| crystal | case | theory | remark | result |
|---|---|---|---|---|
| stack of two antiparallel HfS2 monolayers slipping from the AbC AcB to the AbC BaC stacking sequence | ε_biaxial = -2%, registry given bottom first, anions in caps | HSE06-D3(BJ) on r²SCAN+rVV10 geometries | not checked against measurements | change in the electrostatic potential step (vacuum above minus below) -77.5 mV; switchable 2D polarization (half the magnitude of the change in the vertical dipole per area) 0.343 pC/m |
| bilayer of H-WSTe (S-W-Te from the bottom) on WSe2 sliding from AbA BcB to AbA CaC stacking | sites labeled bottom to top, uppercase for anions and lowercase for cations, strained to the same lattice parameter | HSE06-D3(BJ) on r²SCAN+rVV10 geometries | not checked against measurements | change in the electrostatic potential step (vacuum above minus below) 119.1 mV; switchable 2D polarization (half the magnitude of the change in the vertical dipole per area) 0.527 pC/m |
| monolayer ZrS2 on monolayer GaSe in parallel alignment, on sliding from AbbA BcA to AbbA CaB registry | sites labeled bottom to top, uppercase for anions and lowercase for cations, strained to the same lattice parameter | HSE06-D3(BJ) on r²SCAN+rVV10 geometries | not checked against measurements | change in the electrostatic potential step (vacuum above minus below) 38.3 mV; switchable 2D polarization (half the magnitude of the change in the vertical dipole per area) 0.169 pC/m |
| bilayer of α-In2Se3-type Ga2S3 (fourfold side up) on α-In2Se3-type Ga2S3 (fourfold side down) sliding from AbBcA BaCcB to AbBcA CbAaC stacking | stacking notation starts at the bottom, capitals mark anions | HSE06-D3(BJ) on r²SCAN+rVV10 geometries | not checked against measurements | change in the electrostatic potential step (vacuum above minus below) -29.9 mV; switchable 2D polarization (half the magnitude of the change in the vertical dipole per area) 0.132 pC/m |
| parallel bilayer InSe sliding from the AbbA BccB to the AbbA CaaC configuration | stacking notation starts at the bottom, capitals mark anions | r²SCAN+rVV10 | not checked against measurements | change in the electrostatic potential step (vacuum above minus below) 2.3 mV; switchable 2D polarization (half the magnitude of the change in the vertical dipole per area) 0.010 pC/m; interlayer binding energy 14.76 meV/Å²; sliding barrier 18.84 meV per unit cell; sliding barrier per area 1.356 meV/Å²; peak interlayer shear stress 296 MPa |
| antiparallel bilayer of PtS2 on H-MoTe2 sliding from AbA BaC to AbA CbA stacking | sites labeled bottom to top, uppercase for anions and lowercase for cations, strained to the same lattice parameter | HSE06-D3(BJ) on r²SCAN+rVV10 geometries | not checked against measurements | change in the electrostatic potential step (vacuum above minus below) -50.2 mV; switchable 2D polarization (half the magnitude of the change in the vertical dipole per area) 0.222 pC/m |